Computed values

| compound | space group | system | method | remark | result |
|---|---|---|---|---|---|
| ScNi5Ga7 | Imm2, No. 44 | Si_{Ga} center (next to 7 Ga, 6 Ni and 1 Sc), 14.3% Si | HSE06 hybrid DFT | doubtful: the average over energy may be far from the value at the Fermi level itself, and can even change the other way | density of states within about 0.4 eV of the Fermi level 0.320 states/eV per atom |
| TiCuAl5 | R3m | Ge substituting for Al (site 4 of 5), 1 in 20 | HSE06 hybrid DFT | - | density of states within about 0.4 eV of the Fermi level 0.472 states/eV per atom |
| Cr3Al | Pm-3n, No. 223 | Pb_{Al} center, 1 in 8 | BLYP | - | density of states within about 0.4 eV of the Fermi level 0.730 states/eV per atom |
| U2Ir2In | P4/mbm, No. 127 | - | DFT-LDA | - | density of states within about 0.4 eV of the Fermi level 2.406 states/eV per atom; spin polarisation near the Fermi level 15.08 %; largest spin moment on one atom 0.359 μB |
| MgAu5Al | P4/mmm, No. 123 | - | HSE06 hybrid DFT | - | density of states within about 0.4 eV of the Fermi level 0.249 states/eV per atom |
| Pt4S3Se3Te2 | P1, No. 1 | vanadium dopant on a Pt site (next to 5 S and 1 Se), 1 in 8 | DFT (PBEsol) | - | density of states within about 0.4 eV of the Fermi level 0.350 states/eV per atom; spin polarisation near the Fermi level 22.48 %; net spin moment of the cell 2.071 μB; largest spin moment on one atom 2.354 μB |
| Ca2PdCu4Ge3 | P-4m2 | neutral Ca vacancy, 30-atom cell | HSE06 hybrid DFT | - | density of states within about 0.4 eV of the Fermi level 0.335 states/eV per atom |
| TaIr2Cu | I4/mmm, No. 139 | Pd_{Ir} center, 1 in 16 | HSE06 hybrid DFT | - | density of states within about 0.4 eV of the Fermi level 0.344 states/eV per atom |
| NbWSe2Te2 | Cm | Bi substituting for Se (site 1 of 4), 6.25% Bi | HSE06 hybrid DFT | - | density of states within about 0.4 eV of the Fermi level 0.396 states/eV per atom |
| Cs2MoBr6 | Fm-3m, No. 225 | S_{Br} center, 1 in 24 | DFT (PBEsol) | - | density of states within about 0.4 eV of the Fermi level 0.359 states/eV per atom; spin polarisation near the Fermi level 97.96 %; net spin moment of the cell 7 μB; largest spin moment on one atom 1.547 μB |
| SrAu2Ag2 | I4/mmm, No. 139 | Pd_{Ag} center, 1 in 10 | BEEF-vdW | - | density of states within about 0.4 eV of the Fermi level 0.333 states/eV per atom |
| VMo3Ge5Si3 | Pm, No. 6 | Al_{Ge} center (site 1 of 5), 1 in 10 | DFT (PBEsol) | - | density of states within about 0.4 eV of the Fermi level 0.365 states/eV per atom |
| D019 Mn3Ga | P63/mmc, No. 194 | Co_{Ga} center, 1 in 6 | DFT-LDA | not the ground state | density of states within about 0.4 eV of the Fermi level 1.380 states/eV per atom; spin polarisation near the Fermi level -5.80 %; net spin moment of the cell 57.09 μB; largest spin moment on one atom 3.181 μB |
| TiNbAlC | P-3m1, No. 164 | Ta_{Ti} center, 1 in 8 | DFT (PBEsol) | - | density of states within about 0.4 eV of the Fermi level 0.333 states/eV per atom |
| SrLaPt2P2 | P63/mmc, No. 194 | Pt_{i} (q = 0) center, 48-atom cell | DFT (PBEsol) | - | density of states within about 0.4 eV of the Fermi level 0.352 states/eV per atom |
| V10Ge7 | P-31m, No. 162 | Al_{Ge} center (6-fold site), 7.14% Al | HISS | - | density of states within about 0.4 eV of the Fermi level 0.419 states/eV per atom |